Compound & Case & Functional & Remark & Result \\
\hline
aminated monoclinic HfO2(001), with 3.8 bridging NH2 and 3.8 bridging OH per nm², then modified (added HF: 5.7 per nm²) & recoil ejection of NH3 from the surface, kick along the outward normal to the group NH3 as a whole, which has no covalent bonds to the surface and whose N lies 0.73 Å below the highest atom, 1.06 nm² cell at 0 K & PBEsol on r2SCAN geometries & not checked against measurements & frozen-fragment dissociation energy for loss of neutral NH₃ 0.75 eV \\
α-cristobalite SiO₂(101) slab with single (Q3) silanols at a coverage of 4.9 nm⁻² & O atom (bonded to C and In; accepting 2 H bonds from O) of intact adsorbed InMe2(OiPr), coverage 0.61 per nm² & HSE06 ΔSCF on r2SCAN+rVV10 geometries & not checked against measurements; at best metastable, as a reacted form is lower & core-level O 1s binding-energy shift (relative to O bonded to C and In in gaseous InMe2(OiPr)) 0.83 eV \\